First-principles data

We ran PBE+D3 on HfGeO₄ (I4₁/a) and found that its enthalpy of formation is -2.62 eV/atom.